Computed values

- orthorhombic Au1 Fe1 Ni1 Pd3 in Pmma, 2 + 2 superlattice: DFT-PBEsol average bond length from Ni to its 12 closest atoms 2.681 angstrom
- orthorhombic Co1 Fe2 Ir7 Ni2 in Cmm2, 2 + 2 superlattice: DFT-PBEsol average bond length from Ni to its 12 closest atoms 2.596 angstrom
- monoclinic Co1 Ir3 Ni1 Pt1 in Pm, 1 + 1 superlattice: DFT-PBEsol average bond length from Ni to its 12 closest atoms 2.595 angstrom, average bond length from Co to its 12 closest atoms 2.593 angstrom